low-cristobalite SiO2(101) (single-silanol coverage: 4.9 nm⁻²), band of the O-H stretch of weakly hydrogen-bonded OH bonded to Si and Y (one mode per cell) at the reacting site after the step Y-O-H* + HfCl4 → Y-O-HfCl3* + HCl (earlier: YCp3 binds at O-H and loses Cp as CpH, then H2O replaces the grafted group's Cp with OH, releasing CpH (twice)), 1.6 nm² supercell
functional: GGA-PBEsol
remark: another conformer than in r2SCAN+rVV10; one OH had gained or lost an atom beforehand, which the equation doesn't show; the product may have lower forms
mean length of the stretching bonds: 0.991 Å

monoclinic ZrO2 (space group P21/c), C on O's site next to Ti on Zr's site, charge +1, spin 1/2, on the O site with 3 Zr at a mean 2.09 Å, about C1 symmetry, nucleus: Zr with 6 O at 2.04 to 2.28 Å and 1 C at 2.39 Å, 2.39 Å from the atom with the most spin
functional: r²SCAN on HSE06 geometries
remark: hardly checked against measurements for such a metal; this charge is never the stable one; the isotropic part is numerically unsure by about 3 MHz; the isotropic part lacks core polarization; in a test radical the isotropic part was over 25% off the all-electron value
isotropic ⁹¹Zr hyperfine coupling a: -7.15 MHz

gallium nitride, vacancy-Sn pair (V_Ga–Sn_Ga), charge +1, spin 3/2, about Cs symmetry, nucleus: Ga with 4 N at 1.93 to 1.94 Å, 1.94 Å from the atom with the most spin, mean of 2 alike
functional: DD-PBE0 on HSE06 geometries
remark: the ground state is unsure
quadrupole coupling eQVzz/h of ⁶⁹Ga: 9.52 MHz
net spin on the atom (in its Voronoi cell): -0.001 electrons

benzene adsorbed on bare monoclinic HfO2(-111), coverage 0.76 per nm², intact
functional: RPBE-D3//r²SCAN+rVV10
adsorption energy (negative if bound): -0.77 eV

fluorinated rutile SnO2(110), with 9.3 F per nm², reaction Sn(SCH3)4* → Sn vacancy + Sn(SCH3)4(g) at a top Sn atom (originally bonded to 5 O and 1 F), 1.29 nm² cell
functional: HSE06-D3(BJ)//r²SCAN+rVV10
remark: not checked against measurements; a state may be metastable; sensitive to the slab's thickness
desorption energy of the etch product: 2.86 eV

β-silicon nitride (space group #176), Ti-P pair (Ti_Si–P_Si), charge -2, spin 1/2, about C1 symmetry, nucleus: P with 3 N at 1.66 to 1.77 Å, part of the defect, 3.25 Å from the atom with the most spin
functional: r²SCAN on HSE06 geometries
remark: the isotropic part lacks core polarization
isotropic ³¹P hyperfine coupling a: 70.8 MHz
axial ³¹P hyperfine coupling b (A∥ = a + 2b): 8.81 MHz

initially bare Al(111), then modified (added H: 3.6 per nm²), recoil ejection of AlH from the surface, kick along the outward normal to the group AlH as a whole, which has 6 Al-Al bonds to the surface and whose Al lies 1.61 Å below the highest atom, 0.83 nm² cell at 0 K
functional: RPBE on r²SCAN geometries
remark: the same calculation in r2SCAN missed its lab check on differences between elements' cohesive energies
frozen-atom removal energy (to take neutral AlH far away with every atom frozen): 2.60 eV

tungsten (space group #223), vacancy-assisted Rh migration, replacing tungsten, with a tungsten-site vacancy as its partner
functional: r2SCAN meta-GGA
remark: not checked against measurements
migration barrier (in all three dimensions): 3.39 eV
top of the highest hop in which the guest moves (above the lowest guest-vacancy pair): 3.02 eV
solute-vacancy binding energy (positive if they attract): 0.30 eV

Cl-passivated Ge(110), neutral Pb atom on Ge's site, surface cell area 1.36 nm²
functional: HSE06-D3(BJ)//r²SCAN+rVV10
remark: r2SCAN+rVV10 missed its lab check; includes the strain of a crowded layer
segregation energy from the sixth atomic layer to the top atomic layer (negative if favourable): 0.15 eV
segregation energy from the sixth atomic layer to the second atomic layer (negative if favourable): -0.06 eV
segregation energy from the sixth atomic layer to the third atomic layer (negative if favourable): -0.05 eV
segregation energy from the sixth atomic layer to the fourth atomic layer (negative if favourable): -0.04 eV

the gas-phase dissociative electron attachment e⁻ + Co(C2Me2)(CO)2(NO) → Co(C2Me2)(CO)2⁻ + NO, C2Me2: 2-butyne
functional: r²SCAN-D4//ωB97X-D3(BJ)
remark: not checked against measurements; the double hybrid and the other functionals disagree
thermochemical threshold energy at 0 K: -0.10 eV

clean Sc2O3(111), bixbyite (D5_3) structure, reaction Sc(Me2amd)* + H(Me2amd)(g) → Sc(Me2amd)2* + H* (on O) (Me2amd = N,N'-dimethylacetamidinate) at a top Sc atom (originally bonded to 5 O), surface unit cell of 1.67 nm²
functional: ωB97M-V//r²SCAN+rVV10
remark: not checked against measurements; a state may be metastable
reaction energy of the ligand's uptake: -0.51 eV

bixbyite indium oxide (space group #206), Ir incorporated on the In sublattice (Ir_In), S6-symmetric In site, q = +1, 1 unpaired electron(s), no free-carrier scattering
functional: r²SCAN + T-matrix and Boltzmann transport
remark: this method missed its lab check on dopants that give free carriers; the defect's scattering is probably a little low; leaves out scattering by the defect's spin or reorientation
threshold defect concentration (lowering the lattice thermal conductivity at 300 K by 10%): 1.9e+20 cm⁻³

amorphous In-Ga-Zn oxide (In:Ga:Zn = 4:1:1), defect-free
functional: r²SCAN with semicore states
remark: such values missed their lab check, which had only other elements; a learned potential made the glass
mean size of the quadrupole coupling C_Q of ¹¹⁵In (mean over 7 quenched samples): 216 MHz
mean size of the quadrupole coupling C_Q of ¹¹⁵In (lowest of 7 quenched samples): 199 MHz
mean size of the quadrupole coupling C_Q of ¹¹⁵In (highest of 7 quenched samples): 230 MHz
scatter (1σ) of the mean size of the quadrupole coupling C_Q of ¹¹⁵In (over 7 quenched samples): 10 MHz

indium gallium oxide (amorphous, 2 In per 1 Ga), O atom (bonded to 2 In and 2 Ga; 3.93 Å from the defect) at interstitial H (charge -1; as a hydroxyl; nearest metals In at 2.5 Å, Ga at 2.7 Å, In at 2.8 Å, In at 2.8 Å and Ga at 2.9 Å)
functional: LAK on r²SCAN geometries
remark: such values missed their lab check; a learned potential made the glass; it may ionize in a larger cell; metals trap two of the electrons, and in HSE06 such forms are almost never as stable as charge +1; includes a lasting rearrangement of the glass
quadrupole coupling C_Q of ¹⁷O: -2.15 MHz

reaction N2H4* → 2 NH2* on Ru(0001) precovered with 2.0 tmm per nm², 1.02 nm² cell, tmm: trimethylenemethane
functional: harmonic transition-state theory on optB88-vdW//rev-vdW-DF2
remark: the same calculation in rev-vdW-DF2 missed its lab check on clean surfaces' barriers
log10 of the forward rate constant in s⁻¹ (200 °C): 11.2
log10 of the forward rate constant in s⁻¹ (300 °C): 11.5
log10 of the forward rate constant in s⁻¹ (400 °C): 11.8
log10 of the backward rate constant in s⁻¹ (300 °C, per site at unit coverages): -5.8

Si(100)-(2×1), with one NH2 and one H on each dimer, and every NH2 on the same side of the row, etch step (*Si)2(*SiH)Si(NH2) + HF(g) + HF(g) → (*Si)2SiF(NH2) + *SiH2 + HF(g) (HF breaking the Si-Si dimer bond, with a second HF as the proton's relay), 1.18 nm² cell
functional: HSE06-D3(BJ)//r²SCAN+rVV10
remark: not checked against measurements
co-adsorption energy of both molecules before reaction (negative if bound): -1.55 eV
reaction energy (from the separated reactants to the separated products): -1.32 eV
reaction energy (from the separated reactants to the separated products, at the best site found): -1.38 eV
reaction energy (from the separated reactants to the adsorbed products, before desorption): -1.75 eV
desorption energy of the gaseous product: 0.44 eV